Calculated properties

Task: estimate the r2SCAN result for inverse Heusler RhFe₂Ge.
Answer: G 63 GPa and elastic modulus (E) 169 GPa

Q: What does r2SCAN+rVV10 give for PbCrO4 (P21/c)?
A: The G is 19 GPa and the elastic modulus (E) is 49 GPa.

Q: What does r2SCAN+rVV10 give for Tl₃CoO₁₂H₁₂ (R3̄, #148)?
A: The G is 34 GPa and the elastic modulus (E) is 90 GPa.

Q: What does r2SCAN give for GaTi₃C (Cmcm, #63)?
A: The G is 115 GPa and the elastic modulus (E) is 277 GPa.

Task: estimate the r2SCAN result for silicon pyrophosphate (C2/c, #15).
Answer: G 105 GPa and elastic modulus (E) 260 GPa

Q: What does r2SCAN+rVV10 give for antiperovskite SnCa₃O?
A: The G is 53 GPa and the elastic modulus (E) is 124 GPa.

Task: estimate the r2SCAN+rVV10 result for NbFeTe₂ (P3m1, #156).
Answer: G 19 GPa and elastic modulus (E) 49 GPa

Q: What does r2SCAN+U give for Co₃La₄IO₁₄ (P1, #1)?
A: The G is 63 GPa and the elastic modulus (E) is 162 GPa.